Computed values

Calculations on interstitial Li in wurtzite AlN in P63mc (charge +1, no free-carrier scattering, 1e20 defects/cm³, 300 K, relaxation-time approximation) with HSE06 (partly with r2SCAN force constants) + T-matrix and Boltzmann transport (remark: the same calculation in r2SCAN missed its lab check on dopants that give free carriers; the defect's scattering is probably a little low) yield a vibrational frequency below which modes carry 50% of the phonon heat flux of 4.1 THz and a cutoff phonon mean free path for 50% accumulation of κ_lat of 510 nm.
With r2SCAN + T-matrix and Boltzmann transport, we obtain for Zn on C's site in 4H-SiC in P63mc (4H polytype, hexagonal (h) C site, neutral, 2 unpaired electrons, 1e20 defects/cm³, 300 K, relaxation-time approximation) (remark: this method missed its lab check; leaves out scattering by the defect's spin or reorientation; may not be converged in the phonon mesh) a vibrational frequency below which modes carry 50% of the phonon heat flux of 2.1 THz and a cutoff phonon mean free path for 50% accumulation of κ_lat of 1300 nm.
Calculations on Cr on Ga's site in beta-Ga2O3 in C2/m (octahedral Ga site, neutral, 3 unpaired electrons, 1e20 defects/cm³, 300 K, relaxation-time approximation) with r2SCAN + T-matrix and Boltzmann transport (remark: this method missed its lab check; leaves out scattering by the defect's spin or reorientation) yield a vibrational frequency below which modes carry 50% of the phonon heat flux of 2.3 THz and a cutoff phonon mean free path for 50% accumulation of κ_lat of 83 nm.
Calculations on substitutional gallium (Ga_C) in cubic diamond (C) (charge state -1, free-carrier scattering neglected, defect concentration 1 × 10²⁰ cm⁻³, T = 300 K, RTA) with PBEsol (partly with r2SCAN force constants) + T-matrix and Boltzmann transport (remark: the same calculation in r2SCAN missed its lab check on dopants that give free carriers) yield a vibrational frequency below which modes carry 50% of the phonon heat flux of 7.1 THz and a cutoff phonon mean free path for 50% accumulation of κ_lat of 200 nm.